Calculated properties

crystal; space group; measured; method; result
B2 NiSi; Pm-3m; NiSi (Pnma): density = 5.93 g/cm³; DFT-PBE; "mass per unit volume 6.303 g/cm^3; average nearest-neighbor distance 2.458 Å; unit-cell edge length a 2.838 Å; shortest interatomic distance involving Ni 2.458 Å"
monoclinic Gd2Ni5Si4; C2/m, no. 12; -; PBE+U; largest atomic spin magnetic moment 6.920 μ_B
LaBiAl2O6; P4/nbm; -; DFT (LDA); CBM effective mass 0.56 m_e
tetragonal Fe5CdO8; I-4m2, no. 119; -; PBE+U; total magnetic moment per atom 0.3 Bohr magnetons per atom